First-principles data

When ordered K0.5Na0.5O (space group P63/mmc) is calculated with DFT-HSE06, the average volume per atom is 15.5 Å³ per atom. When LaPtAu intermetallic (space group Ima2) is calculated with r²SCAN+rVV10, the K_0 is 104 GPa. When Cs2CoO3 (space group Cmce) is calculated with r²SCAN+U, the average volume per atom is 21.7 Å³ per atom. We ran G₀W₀@r²SCAN on the rubidium strontium chloride RbSrCl3 (space group R-3) and found that its minimum direct band gap E_g (G0W0 on r2SCAN) is 8.55 eV and its E_g,dir − E_g (G0W0 on r2SCAN) is 0.00 eV.